| formula | symmetry | case | method | distance from the Nb atom to its nearest neighbour, O (charge +1) [Å] | displacement of the Nb atom from the lattice site (charge +1) [Å] | distance from the Nb atom to its nearest neighbour, O (charge 0) [Å] | displacement of the Nb atom from the lattice site (charge 0) [Å] | distance from the Nb atom to its nearest neighbour, O (charge -1) [Å] | displacement of the Nb atom from the lattice site (charge -1) [Å] |
|---|---|---|---|---|---|---|---|---|---|
| HfSiO4 | I41/amd | Nb on Si's site | HSE06 | 1.80 | 0.00 | 1.86 | 0.00 | 1.92 | 0.00 |